Calculated properties

amorphous SiO$_{2}$ with a surface OH concentration of 4.1 per nm², reaction O-H* + O-SiI3* → (O)2SiI2* + HI (later ligand exchange; following O-H* + SiI4 → O-SiI3* + HI; the grafted Si is bonded to one O of the surface), 1.45 nm² surface cell; transition-state theory on HSE06-D3(BJ)//r²SCAN+rVV10 (remark: r2SCAN+rVV10 missed its lab check on barriers; one patch of a glass that a learned potential made); log10 of the rate constant of crossing the barrier in s⁻¹ (100 °C): -6.8; log10 of the rate constant of crossing the barrier in s⁻¹ (200 °C): -3.0; log10 of the rate constant of crossing the barrier in s⁻¹ (300 °C): -0.4; log10 of the rate constant of crossing the barrier in s⁻¹ (400 °C): 1.3
tetragonal MoSi$_{2}$(110) surface (Mo/Si-terminated) containing one Mg-on-Si point defect at a depth of 2.3 Å; BEEF-vdW on rescaled rev-vdW-DF2 geometries (remark: the same calculation in rev-vdW-DF2 missed its lab check on pure metals); substitution energy (Mg taken from solid Mg, Si returned to solid Si): 1.58 eV; segregation energy (from the like site 4.5 Å deep, negative if this site is favored): 0.05 eV